Simulation summary

[r²SCAN] cubic PdPtCuAl (F-43m): plasma energy = 7.04 eV, √⟨v_F²⟩ = 8.25 ×10⁵ m/s, resistivity–mean free path product (ρλ) = 8.81 ×10⁻¹⁶ Ω m²
[r²SCAN] Ba2LaIrO6 (Fm-3m): absolute value of the spin moment μ_S at the Ir site (SOC included) = 0.77 Bohr magnetons, net spin magnetic moment including spin–orbit interaction = 1.77 μB per formula unit